DFT results

An O atom (bonded to 3 In and 1 Zn; 3.63 Å from the defect) at interstitial H (charge -1; as H on metal; nearest metals Zn at 1.6 Å, Ga at 1.9 Å, Zn at 2.7 Å, Zn at 3.0 Å and Zn at 3.6 Å) in a-InGaZnO4 was studied in r2SCAN meta-GGA (remark: such values missed their lab check; a learned potential made the glass; usually not the lowest form at this charge), where its ¹⁷O NMR quadrupolar coupling parameter C_Q equals 2.04 MHz and its ηQ equals 0.64.
Within r2SCAN meta-GGA, an O atom (bonded to 4 In at 2.14 to 2.34 Å) in amorphous phase of In-Ga-Zn-O with 10:1:1 cation stoichiometry (defect-free, quenched sample 1) (remark: such values missed their lab check; a learned potential made the glass) is found to have a ¹⁷O NMR quadrupolar coupling parameter C_Q of 1.05 MHz and a ηQ of 0.85.
Within r2SCAN meta-GGA, an O atom (bonded to 3 In and 1 Zn; 3.06 Å from the defect) at interstitial H (charge +1; as a hydroxyl; nearest metals Ga at 2.4 Å, In at 2.6 Å, In at 2.7 Å, In at 2.9 Å and In at 3.0 Å) in amorphous phase of In-Ga-Zn-O with 1:2:1 cation stoichiometry (remark: such values missed their lab check; a learned potential made the glass) is found to have a ¹⁷O NMR quadrupolar coupling parameter C_Q of -3.14 MHz and a ηQ of 0.17.